According to r²SCAN + Landauer transport, the F interstitial at the Σ5 (310)[001] symmetric tilt GB of CsCl-structured RuAl (areal solute density 3.55 atoms/nm²) (remark: this method missed its lab check on pure metals' clean boundaries; may not be converged) has a change in specific resistance relative to the clean grain boundary of -0.27 fΩ m², a RA of 2.12 fΩ m², an average reflection probability R of 73.5 % and a Landauer conductance per unit area of 0.3462 ×10¹⁵ S/m².
At the r²SCAN+rVV10//rev-vdW-DF2 level, Al(C2H5)3Br on Al-terminated Al3Ta(110) (remark: the same calculation in rev-vdW-DF2 missed its lab check) shows an E_f (vs. Al(s), HBr(g), CH4(g), H2(g)) of 2.01 eV.
At the rev-vdW-DF2 level, the band of the bend of OH bonded to Si (4 modes per cell) at the reacting site after the step O-H* + SiMe3Cl → O-SiMe2Cl* + CH4 on α-cristobalite SiO2(101) with 4.9 single silanols per nm² (1.6 nm² cell) (remark: such values missed their lab check in r2SCAN+rVV10; the product may have lower forms) shows an intensity-weighted band center in the harmonic approximation of 883 cm^-1.
According to rev-vdW-DF2, RuF on O-precovered Ru(0001) (11.8 O/nm²) (1.02 nm² of surface per periodic cell) has a total net Bader charge summed over the adsorbate atoms of 0.49 e, a ΔΦ_ads of 0.01 eV and a highest-frequency harmonic mode of the adsorbate of 646 cm^-1.
At the r2SCAN level, HgTaS2 in R-3m (r2SCAN-relaxed structure) (remark: without dispersion, so weakly bound layers or chains may lie too far apart; the lattice has imaginary phonons at 295 K in one or more functionals) shows a (ρ₀λ)_a, constant mean free path of 14.1 ×10⁻¹⁶ Ω m², a product of bulk resistivity and electron mean free path for current along c, with constant mean free path of 124 ×10⁻¹⁶ Ω m² and a ρλ product (constant mean free path, from the direction-averaged conductivity) of 20.0 ×10⁻¹⁶ Ω m².
According to HSE06, wz-AlN:Ga,Gd with 12.5% Ga and 12.5% Gd as percentages of all cation sites (zero external stress, random alloy modelled by one Al36Ga6Gd6N48 SQS) has a longitudinal sound velocity v_33^D of 8.55 km/s.
According to rev-vdW-DF2, the cyclic adsorbate cyclo[CH2CH2CH2CH2CH] on a Rh(211) slab has a nearest surface Rh distance from adsorbate C of 2.15 Å, a nearest surface Rh distance from adsorbate H of 1.81 Å, a r_max(C–H), adsorbate-internal bonds of 1.21 Å and a longest C-C bond length in the adsorbate of 1.54 Å.
At the r2SCAN level, substitutional Ti on the Al sublattice at the Σ9 (221)/[1-10] STGB in CsCl-type NiAl (on an Al site at a distance of 0.2 Å from the grain boundary plane, 1 solute atom per 0.74 nm² of boundary) (remark: not checked against measurements) shows a segregation energy relative to a substitutional site in bulk NiAl (negative = favorable segregation) of -0.09 eV.
At the r²SCAN+rVV10 level, the reaction O-H* + InMe3 → O-InMe2* + CH4 (first ligand exchange) on hydroxylated monoclinic HfO2(001), with 7.6 bridging OH per nm² (calculated in a cell of 1.06 square nanometers) shows an equilibrium length of the product's newly created In-O bond of 2.21 Å.
At the r2SCAN level, an In atom (bonded to 4 O; 2.99 Å from the defect) at an O vacancy (charge 0; the missing O was bonded to 3 In and 1 Zn; nearest metals In at 1.8 Å, Zn at 2.4 Å, In at 2.6 Å, In at 2.7 Å and In at 3.0 Å) in amorphous InZnO_x (In/Zn = 5/1) (remark: not checked against measurements; a learned potential made the glass; it may ionize in a larger cell; with the core hole its sign may differ) shows an initial-state chemical shift of the In 1s binding energy from its mean in the defect-free film of 0.43 eV and an initial-state chemical shift of the In 1s XPS binding energy from the same atom's defect-free value of 0.28 eV.
According to ωB97X-D3(BJ), gaseous SnF3(NH2)⁻ (doublet, anion of: amidotrifluorotin) has a largest fluorine–tin–nitrogen bond angle of 105 deg.
At the binary-encounter-Bethe (BEB) theory on Hartree-Fock orbitals with an ωB97M-V threshold level, gaseous SiHBr2 (name: dibromosilyl radical) (remark: not checked against measurements) shows a total electron impact ionisation cross-section at 10 eV of 0.194 Å², a total electron impact ionisation cross-section at 12 eV of 0.560 Å², a total electron impact ionisation cross-section at 15 eV of 2.31 Å², a total electron impact ionisation cross-section at 20 eV of 5.30 Å², a total electron impact ionisation cross-section at 30 eV of 8.86 Å² and a total electron impact ionisation cross-section at 50 eV of 11.2 Å².